Calculated properties

r2SCAN+SOC predicts that V substituting for Ti (next to 8 Al and 4 Ti) in Ti3InAl2 [P4/mmm] (1 in 12) has a substitution energy of 0.50 eV.
DFT (r2SCAN) predicts that Ta substituting for Ag in AgAlO2 [Pna21] (1 in 8) (remark: doubtful: it includes the strain energy of another functional's geometry) has a substitution energy of 1.12 eV.
PET-OMAD-S (machine-learned potential) predicts that a Cu-for-Ti substitution (CuTi) in tetragonal TiPd$_2$ [I4/mmm] (site fraction 1/9) has a substitution energy of 1.59 eV.
DFT (LDA) gives a Ge-for-P substitution (GeP) in triclinic Ag$_2$HPS$_4$ [P1] (site fraction 1/4) (remark: doubtful: it includes the strain energy of another functional's geometry) a substitution energy of 0.38 eV.
OFR2 gives a Pt-for-Bi substitution (PtBi) (next to 3 S) in sulphotsumoite (Bi$_3$Te$_2$S) (site fraction 1/18) (remark: doubtful: it includes the strain energy of another functional's geometry) a substitution energy of 1.36 eV.
hybrid DFT (HSE06) gives Hf substituting for In in In2GaAs2Sb [I-4m2] (1 in 10) (remark: doubtful: it includes the strain energy of another functional's geometry) a substitution energy of 0.96 eV.
DFT (r2SCAN) predicts that a Fe-for-Ru substitution (FeRu) in tetragonal SrRu$_2$GeP [I4mm] (site fraction 1/10) has a substitution energy of 1.21 eV.
r2SCAN+D3(BJ)-ATM predicts that a S-for-Te substitution (STe) (site 1 of 2) in hexagonal titanium ditelluride [P6$_3$mc] (site fraction 1/16) has a substitution energy of -1.10 eV.